* K2CuMn2(SH)S3 (Aem2): DFT-HSE06 computed least direct gap 3.17 eV
* LiNbO3-type FeGaO3 (R3c): r²SCAN+U volume 10 Å³/atom
* orthorhombic Al1 O3 Sr2 (Immm): DFT-r2SCAN bulk modulus 107 GPa
* monoclinic Ga5 Ge7 H41 K12 (Pm): DFT-r2SCAN shear modulus 8 GPa, Young's modulus 19 GPa
* orthorhombic Al1 Be2 N4 P1 (Pnma): AFQMC on the volume (with the RPA's size correction) bulk modulus by AFQMC 202 GPa, volume by AFQMC 8.64 Å³ per atom, correction by AFQMC to the volume 0.5 %
* orthorhombic B1 Ni1 V1 (Pnma), (001) face, no spin: DFT-r2SCAN surface energy 3.6 J/m2
* Cs20P6TeCl14 (P-3): DFT-r2SCAN net magnetic moment 0.0 μB/atom
* tetragonal Al2 Cu1 N4 P1 (I-42m): DFT-r2SCAN Debye mean of the sound speeds 5.82 km/s, highest sound speed in any direction 10.14 km/s, lowest sound speed in any direction 4.18 km/s, acoustic impedance of a polycrystal 40.2 MRayl, least lattice thermal conductivity at 300 K by Cahill's model 1.61 W/(m K)